{"compound": "cubic In2O3", "system": "W substituting for In, C2-symmetric In site, charge +3, no free-carrier scattering, 1e20 defects/cm³, 300 K, relaxation-time approximation", "method": "PBEsol (partly with r2SCAN force constants) + T-matrix and Boltzmann transport", "remark": "the same calculation in r2SCAN missed its lab check on dopants that give free carriers; the defect's scattering is probably a little low", "frequency up to which the spectral thermal conductivity integrates to 50% of κ_lat [THz]": 1.2, "phonon MFP at 50% thermal conductivity accumulation [nm]": 180}
{"compound": "Ga1 In1 O4 Zn1", "space_group": "R3m, no. 160", "system": "Hf substituting for Ga, ordered model, charge +1, no free-carrier scattering, 1e20 defects/cm³, 300 K, relaxation-time approximation", "method": "HSE06 (partly with r2SCAN force constants) + T-matrix and Boltzmann transport", "remark": "the same calculation in r2SCAN missed its lab check on dopants that give free carriers; the defect's scattering is probably a little low; the real, disordered material conducts heat much less well", "frequency up to which the spectral thermal conductivity integrates to 50% of κ_lat [THz]": 1.6, "phonon MFP at 50% thermal conductivity accumulation [nm]": 220}
{"compound": "3C-SiC", "space_group": "F-43m, no. 216", "system": "Na substituting for Si, neutral, 3 unpaired electrons, 1e20 defects/cm³, 300 K, relaxation-time approximation", "method": "HSE06 (partly with r2SCAN force constants) + T-matrix and Boltzmann transport", "remark": "the same calculation in r2SCAN missed its lab check; leaves out scattering by the defect's spin or reorientation; may not be converged in the phonon mesh; the change in the bonds probably reaches beyond the atoms calculated; from a small supercell, whose images affect the defect strongly", "frequency up to which the spectral thermal conductivity integrates to 50% of κ_lat [THz]": 2.1, "phonon MFP at 50% thermal conductivity accumulation [nm]": 2300}
{"compound": "zinc-blende BP", "space_group": "F-43m", "system": "interstitial Cr, neutral, 1e20 defects/cm³, 300 K, relaxation-time approximation", "method": "HSE06 (partly with r2SCAN force constants) + T-matrix and Boltzmann transport", "remark": "the same calculation in r2SCAN missed its lab check; from a small supercell, whose images affect the defect strongly", "frequency up to which the spectral thermal conductivity integrates to 50% of κ_lat [THz]": 3.0, "phonon MFP at 50% thermal conductivity accumulation [nm]": 1000}